Calculated properties

When an O atom (bonded to 3 In and 1 Ga; 2.75 Å from the defect) at interstitial H (charge +1; as a hydroxyl; nearest metals In at 2.6 Å, Ga at 2.6 Å, Ga at 2.7 Å, In at 2.9 Å and In at 2.9 Å) in amorphous In-Ga-O with In:Ga = 3:1 is calculated with HSE06 on r2SCAN geometries (remark: such values missed their lab check; a learned potential made the glass), the ¹⁷O C_Q is 2.92 MHz.
We ran r2SCAN meta-GGA on an O atom (bonded to 2 In and 1 Ga; to 3 In and 1 Ga without the defect; 2.77 Å from the defect) at interstitial H (charge -1; as a hydroxyl; nearest metals Ga at 2.3 Å, Ga at 2.6 Å, In at 2.6 Å, In at 2.9 Å and Ga at 3.1 Å) in amorphous In-Ga oxide (In:Ga = 1:1) (remark: such values missed their lab check; a learned potential made the glass; metals trap two of the electrons, and in HSE06 such forms are almost never as stable as charge +1; includes a lasting rearrangement of the glass) and found that its ¹⁷O C_Q is 3.91 MHz and its quadrupole asymmetry parameter η is 0.40.
When an O atom (bonded to 2 In, 1 Ga and 1 Zn at 1.96 to 2.28 Å) in amorphous In-Ga-Zn oxide (In:Ga:Zn = 3:1:1) (defect-free, quenched sample 8) is calculated with r2SCAN meta-GGA (remark: such values missed their lab check; a learned potential made the glass), the ¹⁷O C_Q is -1.28 MHz and the quadrupole asymmetry parameter η is 0.30.
When an O atom (bonded to 3 Ga; 2.59 Å from the defect) at an O vacancy with one H 2.6 Å away (charge -1; as H on metal; the missing O was bonded to 4 Ga; the metals nearest to the vacant site are Ga at 1.5 Å, Ga at 1.8 Å, Ga at 2.3 Å, Ga at 2.3 Å and Ga at 3.3 Å) in amorphous Ga2O3 (a-Ga2O3) is calculated with r2SCAN meta-GGA (remark: such values missed their lab check; a learned potential made the glass; metals trap two of the electrons), the ¹⁷O C_Q is 4.51 MHz and the quadrupole asymmetry parameter η is 0.56.